Computed values

We ran PBEsol on HSE06 geometries on W on Al's site in wurtzite AlN (P63mc) (charge +2, spin 1/2, about Cs symmetry, nucleus: W with 4 N at 1.90 to 1.96 Å, part of the defect and with the most spin) and found that its Voronoi spin population of the atom is 0.644 electrons.
We ran r2SCAN on HSE06 geometries on F on O's site next to interstitial H in HfSiO4 (I41/amd) (charge +1, spin 1/2, about C1 symmetry, nucleus: F with 1 Si at 1.70 Å and 2 Hf at 2.28 to 2.60 Å, part of the defect, 2.01 Å from the atom with the most spin) (remark: this charge is never the stable one) and found that its Voronoi spin population of the atom is 0.058 electrons.
We ran PBEsol on HSE06 geometries on copper at an interstitial site in diamond cubic Si (charge 0, spin 1/2, about Td symmetry, nucleus: Si with 4 Si at 2.36 Å, 7.09 Å from the atom with the most spin, mean of 12 alike) (remark: probably depends on the cell's size) and found that its Voronoi spin population of the atom is 0.004 electrons.
We ran DFT-HSE06 on an osmium substitutional on aluminum in alpha-Al2O3 (R-3c, No. 167) (charge 0, spin 1/2, about C3 symmetry, nucleus: Os with 6 O at 2.02 to 2.04 Å, part of the defect and with the most spin) and found that its Voronoi spin population of the atom is 0.785 electrons, its PAW-sphere s spin population of the atom is 0.039 electrons, its integrated p spin density inside the atomic PAW sphere is 0.006 electrons, its d-projected spin magnetization within the atom's PAW sphere is 0.770 electrons and its Nf↑ − Nf↓ in the atom's PAW sphere is -0.004 electrons.
We ran PBEsol on HSE06 geometries on Mn on Ga's site in InGaZnO4 (P2/m) (Ga and Zn ordered in rows, charge -1, spin 5/2, about Cs symmetry, nucleus: Mn with 5 O at 2.06 to 2.27 Å, part of the defect and with the most spin) and found that its Voronoi spin population of the atom is 4.443 electrons.
We ran r2SCAN on HSE06 geometries on W on Ga's site in zinc-blende GaP (F-43m) (charge +1, spin 1, about Td symmetry, nucleus: P with 4 Ga at 2.35 to 2.37 Å, 5.94 Å from the atom with the most spin, mean of 12 alike) and found that its Voronoi spin population of the atom is 0.005 electrons.
When a lanthanum substitutional on zirconium neighboring an oxygen vacancy in zircon (ZrSiO4) (charge 0, spin 1/2, about Cs symmetry, nucleus: La with 7 O at 2.31 to 2.45 Å, part of the defect, 3.62 Å from the atom with the most spin) is calculated with DFT-HSE06 (remark: this charge is never the stable one), the Voronoi spin population of the atom is 0.075 electrons, the PAW-sphere s spin population of the atom is 0.003 electrons, the integrated p spin density inside the atomic PAW sphere is 0.011 electrons, the d-projected spin magnetization within the atom's PAW sphere is 0.011 electrons and the Nf↑ − Nf↓ in the atom's PAW sphere is 0.003 electrons.
When an arsenic substitutional on germanium neighboring a silicon substitutional on germanium in rutile GeO2 (charge 0, spin 1/2, about C2v symmetry, nucleus: Si with 6 O at 1.78 to 1.86 Å, part of the defect, 2.86 Å from the atom with the most spin) is calculated with r2SCAN on HSE06 geometries (remark: this charge is never the stable one), the Voronoi spin population of the atom is 0.005 electrons.
When Hf on La's site next to a vacancy of La in hexagonal La2O3 (P-3m1) (charge -3, spin 1/2, about C1 symmetry, nucleus: Hf with 5 O at 1.99 to 2.13 Å, part of the defect, 4.05 Å from the atom with the most spin) is calculated with PBEsol on HSE06 geometries (remark: not fully relaxed; probably depends on the cell's size), the Voronoi spin population of the atom is 0.014 electrons.
We ran r2SCAN on HSE06 geometries on a scandium substitutional on hafnium neighboring a scandium substitutional on hafnium in monoclinic HfO2 (charge -1, spin 1/2, about C1 symmetry, nucleus: Hf with 7 O at 2.04 to 2.23 Å, 2.21 Å from the atom with the most spin) (remark: this charge is never the stable one) and found that its Voronoi spin population of the atom is -0.012 electrons.
When an iron substitutional on gallium neighboring a germanium substitutional on gallium in alpha-GaN (charge 0, spin 2, about C1 symmetry, nucleus: Ga with 4 N at 1.94 to 1.95 Å, 3.22 Å from the atom with the most spin) is calculated with r2SCAN on HSE06 geometries, the Voronoi spin population of the atom is 0.007 electrons.
When a lanthanum substitutional on zirconium neighboring an oxygen vacancy in m-ZrO2 (charge +2, spin 1/2, on the O site with 3 Zr at a mean 2.09 Å, about C1 symmetry, nucleus: La with 7 O at 2.24 to 3.00 Å, part of the defect, 3.29 Å from the atom with the most spin) is calculated with DD-PBE0 on HSE06 geometries, the Voronoi spin population of the atom is -0.003 electrons.